GeMoSi in P4/nmm, No. 129, neutral Ge on the Si site, 24-atom cell, μi = μi(pure element) by MS1 (remark: doubtful: it includes the strain energy of another functional's geometry) -> E_form 0.39 eV
cesium rubidium copper arsenide (CsRb3Cu2As2) in Pm, No. 6, neutral Rb vacancy (next to 4 As, 2 Cs, 4 Cu and 5 Rb), 32-atom cell, μi = μi(pure element) by r2SCAN+D4 -> E_form 1.11 eV
barium ruthenium germanide (BaRu2Ge2) in Fddd, No. 70, neutral Ru on the Ge site, 30-atom cell, μi = μi(pure element) by r2SCAN+SOC (remark: doubtful: it includes the strain energy of another functional's geometry) -> E_form 3.49 eV
Co-Cu-Al compound Co2Cu2Al3 in Cm, No. 8, neutral Co on the Al site (next to 2 Al, 5 Co and 3 Cu), 35-atom cell, μi = μi(pure element) by DFT-PBEsol -> E_form 1.01 eV
Hf6ZrC3N4 in C2/m, neutral Hf vacancy (next to 6 C), 42-atom cell, from the pure elements by r2SCAN+SOC (remark: doubtful: it includes the strain energy of another functional's geometry) -> E_form 8.25 eV
palladium bismuth oxide (Pd6BiO8) in Fm-3m, No. 225, neutral O vacancy, 30-atom cell, μi = μi(pure element) by MS1 (remark: doubtful: it includes the strain energy of another functional's geometry) -> E_form 3.08 eV
Rb2Ag2ZrSe2Te2 in C2, neutral Te-on-Ag antisite (site 2 of 2), 36-atom cell, from the pure elements by r2SCAN+D3(BJ)-ATM (remark: doubtful: it includes the strain energy of another functional's geometry) -> E_form 1.52 eV
CdS in R3m, neutral S vacancy (site 4 of 4), 32-atom cell, Cd-rich by optB86b-vdW (remark: doubtful: it includes the strain energy of another functional's geometry) -> E_form 1.37 eV
zinc indium telluride (ZnIn5Te8) in C2, No. 5, neutral Te vacancy (site 2 of 4), 28-atom cell, μi = μi(pure element) by DFT-HSE06 (remark: doubtful: it includes the strain energy of another functional's geometry) -> E_form 0.32 eV
Sr-Al compound SrAl in Cmcm, No. 63, neutral Al vacancy (4-fold site), 32-atom cell, Al-rich growth conditions by rMS-RPBEl (remark: doubtful: it includes the strain energy of another functional's geometry) -> E_form 1.04 eV
YAuSi in P31m, neutral Si vacancy (next to 6 Au and 3 Y), 27-atom cell, from the pure elements by DFT-HSE06 (remark: doubtful: it includes the strain energy of another functional's geometry) -> E_form 0.92 eV
Au-Ag-Ga compound Au5AgGa2 in I4/mcm, No. 140, neutral Au vacancy (6-fold site), 32-atom cell, μi = μi(pure element) by DFT-r2SCAN -> E_form 0.07 eV